Formula; Space group; System; Method; Remark; Result
SrBi2O4; C2/m; external pressure of 2 GPa; HSE06+D3(BJ); -; computed energy gap 3.55 eV
Ba2CuOsO6; I4/m; (001)-plane biaxial strain: -1.5%; HSE06 hybrid DFT; doubtful: the run may have ended in a false, metastable or unconverged electronic or spin state; magnetic moment per atom 0.30 μ_B/atom
Föppl-structure LiO; -; +1.5% strain applied along the [1-100] axis; DFT (PBEsol); -; "median energy of optical transitions 9.251 eV; strain energy 0.636 meV atom⁻¹; axial stress under uniaxial loading (tensile positive) 2.216 GPa"
VCoNi2Si8; R-3m; at 6 GPa; HSE06 hybrid DFT; -; DOS within ~0.4 eV of E_F 0.253 states/eV per atom
ordered Hf0.5Zr0.5Fe2; F-43m; +1% strain applied along the [001] axis; DFT (PBEsol); -; "DOS within ~0.2 eV of E_F 0.861 states/eV per atom; spin polarization near the Fermi level -15.78 %; maximum local spin moment 1.706 μ_B; MCA energy (positive for easy-axis anisotropy) 0.007 meV atom⁻¹; volumetric magnetocrystalline anisotropy K_mc (positive for easy axis, negative for easy plane) 0.081 MJ/m³; orbital moment m_orb of the most strongly magnetic element 0.049 μ_B"
LiLa2TaO6; P21/c; at 3 GPa; vdW-DF-C09; doubtful; harmonic average of the effective mass of holes over crystal directions 2.246 m_e
BaLaAlO4; I4mm; -; PET-OMat-S (machine-learned potential); without LO-TO splitting; highest phonon wavenumber at q = 0 (without LO–TO splitting) 560 cm-1
CsBr3; R-3m; -; DD-r2SCANH; -; computed direct gap E_g,dir 5.599 eV
Tm2PdPtAs2; P-4m2; -; DFT (PBEsol); -; "spin polarization near the Fermi level -89.19 %; maximum local spin moment 1.536 μ_B"
C2H6Br5SeTa; Cmc21; -; rVV10; without LO-TO splitting; highest phonon wavenumber at q = 0 (without LO–TO splitting) 3092 cm-1
CaPb3; Pm-3m; -3% biaxial (001) strain at constant perpendicular cell length; DFT (PBEsol); -; min. optical phonon freq. at Γ (imag. as negative) 52.65 cm-1
Hg3Be5S7Se; P3m1; -; HSE06 hybrid DFT; -; "ρ_calc 5.321 g/cm³; mean NN distance 2.200 Å; a-axis lattice constant 3.685 Å; lattice constant c 25.21 Å; mean distance between the beryllium site and the 4 closest atoms 2.197 Å"